Calculated properties

Within DFT (r2SCAN), N_O with added F near the a-Al2O3/a-InGaZnO4 interface (at a depth of 6.5 Å in amorphous InGaZnO4 from interface 1) (remark: one site in one model; includes a wider rearrangement of the stack; an unsure charge correction; its depth differs with its charge; not checked against measurements) is found to have an Eb(F) referenced to F interstitial 6.3 Å inside a-InGaZnO4, bound > 0, EF = EV of a-InGaZnO4 of 1.90 eV and a F binding energy relative to interstitial F 6.3 Å into a-InGaZnO4, positive if bound, EF at midgap of a-InGaZnO4 of 1.17 eV.